Within DFT-HSE06, a vanadium interstitial in Si-I (charge 0, spin 5/2, about Td symmetry, nucleus: Si with 4 Si at 2.35 to 2.36 Å, 4.51 Å from the atom with the most spin, mean of 12 alike) (remark: the ground state is unsure) is found to have a net spin on the atom (in its Voronoi cell) of 0.011 electrons, a net s spin on the atom (in its PAW sphere) of 0.002 electrons, a net p spin on the atom (in its PAW sphere) of -0.002 electrons and a net d spin on the atom (in its PAW sphere) of 0.002 electrons.
Within PBEsol on HSE06 geometries, a complex of a hydrogen interstitial and a silicon vacancy in 4H-SiC [P63mc] (4H polytype, charge 0, spin 3/2, on the hexagonal site of Si, about C3v symmetry, nucleus: Si with 4 C at 1.85 to 1.89 Å, 1.85 Å from the atom with the most spin, mean of 3 alike) (remark: a state with opposed spins is lower; not HSE06's ground state) is found to have a net spin on the atom (in its Voronoi cell) of 0.014 electrons.